Calculated properties

Crystal, Space group, Theory, Remark, Mixing energy relative to TaCo₂ and TaRu₂ in the Fd3̄m structure [meV per atom]
Ta2Co3Ru, R-3m, OFR2, doubtful: it includes the strain energy of another functional's geometry, -3.654